At the HSE06//r2SCAN+rVV10 level, α-quartz SiO2(0001) with 9.7 geminal silanols per nm², following Cl-for-OH substitution at 3.5 per nm² (simulation cell with a 1.44 nm² cross-section parallel to the surface) shows a highest occupied level of the slab (relative to vacuum) of -8.81 eV and a lowest unoccupied level of the slab (relative to vacuum) of -1.71 eV.